Simulation summary

| crystal | symmetry | system | theory | result |
|---|---|---|---|---|
| monoclinic La3Y3P2As4 | C2 | +3% [010] uniaxial strain, lateral dimensions fixed | PBEsol | density of states within about 0.4 eV of the Fermi energy 0.161 states/eV per atom; E(ε) − E(0) 9.445 meV per atom; uniaxial stress (tension positive) 3.920 GPa |
| Fe6SnSi | P4/mmm | +3.6% uniaxial strain along [110], other dimensions held | PBEsol+DMFT | calculated VBM–CBM gap 0.00 eV |
| orthorhombic Cs2Rh2NiS4 | Cmme | - | PBEsol | formation enthalpy -0.76 eV per atom |
| monoclinic TaPt3Se8 | C2/m | +0.8% [001] uniaxial strain | HSE03 | density of states within about 0.4 eV of the Fermi energy 0.226 states/eV per atom |